First-principles data

optB88-vdW//r2SCAN+rVV10 predicts that the reaction O-H* + butanal → O-(butanal·H)* on Cu₂O(100) with bridging OH at an areal density of 5.6/nm², standing in for copper's native oxide (supercell area of 1.43 nm²) (remark: not checked against measurements) has a reaction energy from the separated reactants to the adsorbed products, with the surface annealed of -0.92 eV.
optB88-vdW//rev-vdW-DF2 gives the decomposition of surface-bound AlH(CH₃)₂ to surface-bound AlH(CH₃) and CH₃ on aluminum-terminated Al₃Ti(110) (remark: this method puts whole depositions too far uphill) a ΔE_r (each adsorbed species calculated separately) of 0.02 eV.
rev-vdW-DF2 predicts that the splitting of SiIOH* into OH* and SiI* on the tetragonal MoSi₂(112) surface with silicon as the outermost layer (remark: not checked against measurements; the surface itself rearranges) has a ΔE_r (each adsorbed species calculated separately) of -0.25 eV.
r2SCAN+rVV10//rev-vdW-DF2 predicts that the reaction of adsorbed TiF₄ with adsorbed AlI₂ to give adsorbed AlFI₂ and adsorbed TiF₃ on Al-terminated γ-TiAl(110) (remark: this method puts whole depositions too far uphill; the energy of spin polarization is rev-vdW-DF2's; the slab's lower magnetic state isn't used) has a ΔE_r (each adsorbed species calculated separately) of 0.60 eV.
r2SCAN+rVV10//rev-vdW-DF2 predicts that the reaction OC(O)C(O)O* → 2 CO2* on Cu(111) (remark: not checked against measurements) has a ΔE_r (each adsorbed species calculated separately) of -0.42 eV.
r2SCAN+rVV10//rev-vdW-DF2 predicts that the dissociation of adsorbed OH into adsorbed H and O on Al/Ni-terminated NiAl(110) (remark: not checked against measurements) has a ΔE_r (each adsorbed species calculated separately) of -0.48 eV.
r2SCAN+rVV10//rev-vdW-DF2 predicts that the reaction CH2C* + O* → CHC* + OH* on Ru(10-11) (remark: not checked against measurements) has a ΔE_r (each adsorbed species calculated separately) of 0.19 eV.
HSE06-D3(BJ)//r2SCAN+rVV10 predicts that the reaction BuPO3H2 → O2P(OH)Bu* + H* (by O-H scission; BuPO3H2 = butylphosphonic acid) on amorphous Al₂O₃ surface with an OH density of 7.2 nm⁻² (supercell area of 1.11 nm²) (remark: not checked against measurements; one patch of a glass that a learned potential made; other bonds change too; the slab has a lower form) has a reaction energy from the separated reactants to the adsorbed products, with the surface annealed of -2.30 eV.
HSE06-D3(BJ)//r2SCAN+rVV10 gives the reaction O-H* + HfI4 → O-HfI3* + HI at a full inhibitor layer of aniline (bound by aniline + OH* → C6H6N* + H2O; 4.2 per nm²) on amorphous HfO₂ surface with an OH density of 6.7 nm⁻² (supercell area of 1.19 nm²) (remark: not checked against measurements; one patch of a glass that a learned potential made; other bonds change too) a ΔE, separated reactants → adsorbed products of 0.45 eV and an energy of the separated products relative to the separated reactants of -0.45 eV.
r2SCAN+rVV10//rev-vdW-DF2 predicts that the reaction Rh(Cp)* → Rh* + (Cp)* on Rh(111) (remark: this method puts whole depositions too far uphill; the slab's lower magnetic state isn't used) has a ΔE_r (each adsorbed species calculated separately) of 0.01 eV.
r2SCAN+rVV10//rev-vdW-DF2 gives the dissociation of adsorbed NH₂N into adsorbed NHN and H on Ir(111) (remark: not checked against measurements) a ΔE_r (each adsorbed species calculated separately) of -0.10 eV.
optB88-vdW//rev-vdW-DF2 predicts that Me-amd* + SiI₂* formation from SiI₂N(C(CH₃)(NCH₃))(CH₃)* on (100)-oriented, Co/Si-terminated CoSi (Me-amd: N,N'-dimethylacetamidinate) (remark: not checked against measurements) has a ΔE_r (each adsorbed species calculated separately) of -0.87 eV.
RPBE//rev-vdW-DF2 gives the decomposition of chemisorbed or physisorbed SiClF to surface-bound SiCl and F on Si/Ti-terminated Ti₅Si₃(0001) (remark: not checked against measurements; the program warned about an electronic state; its magnetic state may differ from rev-vdW-DF2's) a ΔE_r (each adsorbed species calculated separately) of -0.47 eV.
optB88-vdW//rev-vdW-DF2 predicts that the decomposition of surface-bound SiI₂OCH₃ to surface-bound CH₃O and SiI₂ on silicon-terminated NbSi₂(101̄2) (remark: not checked against measurements; the surface itself rearranges) has a ΔE_r (each adsorbed species calculated separately) of -0.10 eV.
r2SCAN+rVV10 gives the reaction Ru(tmm)(CO)3 → Ru(tmm)(CO)2* + CO* (Ru(tmm)(CO)3 = tricarbonyl(trimethylenemethane)ruthenium) at a full inhibitor layer of aniline (bound by aniline → aniline*; 1.8 per nm²) on bare (111) face of platinum (supercell area of 1.67 nm²) (remark: not checked against measurements; the inhibitors move aside, over an unknown barrier) a ΔE, separated reactants → adsorbed products of -2.33 eV.
optB88-vdW//rev-vdW-DF2 gives the reaction SiOH* → OH* + Si* on Ru/Si-terminated CsCl-type RuSi(110) (remark: not checked against measurements) a ΔE_r (each adsorbed species calculated separately) of 0.92 eV.
optB88-vdW//rev-vdW-DF2 gives the CH₃NC* + O* → CH₂NC* + OH* step on the (111) surface of Ni (remark: not checked against measurements) a ΔE_r (each adsorbed species calculated separately) of 0.63 eV.
r2SCAN+rVV10//rev-vdW-DF2 predicts that the MoO(CH₃)Cl₃* + H* → MoOCl₃* + CH₄* step on the (321) surface of Mo (remark: this method puts whole depositions too far uphill) has a ΔE_r (each adsorbed species calculated separately) of -0.19 eV.
optB88-vdW//r2SCAN+rVV10 predicts that the reaction [C4H12NSi]* + Ru(chd)(CO)3 → [C4H12NSi]Ru(chd)(CO)2* + CO (Ru(chd)(CO)3 = tricarbonyl(1,3-cyclohexadiene)ruthenium) at a full inhibitor layer of bis(dimethylamino)dimethylsilane (bound by SiMe2(NMe2)2 + H* → SiC4H12N* + C2H7N; 2.1 per nm²) on amorphous SiO₂ surface with an OH density of 4.1 nm⁻² (supercell area of 1.45 nm²) (remark: not checked against measurements; one patch of a glass that a learned potential made; the slab has a lower form) has a ΔE, separated reactants → adsorbed products of 0.57 eV.
HSE06-D3(BJ)//r2SCAN+rVV10 gives the reaction SiHCl(g) → SiHCl* (addition to dangling bonds; the Si atom bridges the two sites) at an atom of a step's edge and a top atom bonded to it (bare Si and bare C) on stepped (0001̄) surface of 4H-SiC (bilayer step height), all other surface sites capped by H (surface supercell of 2.62 nm²) (remark: not checked against measurements; other bonds change too) an energy change on going from the separated reactants to the product of -3.45 eV.
r2SCAN+rVV10 predicts that the reaction Si-O + NH3 → Si-NH2 + H-O of one molecule with one Si-O bond in fluorosilicate glass (SiOF) with 7% F (modelled as Si36F8O68) (mean over 3 typical bonds) (remark: this method missed its lab check on reaction energies; the glass is a bond-switching model) has a reaction energy relative to the gas-phase molecule and the pristine glass (negative = exothermic) of 0.76 eV.
r2SCAN+rVV10 gives the reaction Hf-O + H2O → Hf-OH + H-O of one molecule with one Hf-O bond in a-Hf₂Si₂O₅N₂ (for a single 2.02 Å bond selected for its low transition-state energy, attacked Hf coordinated by 3 O and 2 N, leaving O by 3 Hf at 122° and 133° to that bond) (remark: this method missed its lab check on reaction energies; a learned potential made the glass; other bonds change too; the search is unsure in glasses with a metal; the attacked bond doesn't fully break) a reaction energy relative to the gas-phase molecule and the pristine glass (negative = exothermic) of -2.06 eV.
r2SCAN+rVV10//rev-vdW-DF2 predicts that the cleavage of one H atom from adsorbed CH₃CH to form CH₂CH* and H* on the Sc/Si termination of ScSi(010) (axes chosen so that c < a < b) (remark: not checked against measurements) has a ΔE_r (each adsorbed species calculated separately) of -0.40 eV.
rev-vdW-DF2 gives the Langmuir–Hinshelwood reaction between MoNF₂* and H* giving MoNF* and HF* on Mo/N-terminated beta-Mo₂N(001) (remark: this method puts whole depositions too far uphill) a ΔE_r (each adsorbed species calculated separately) of 1.42 eV.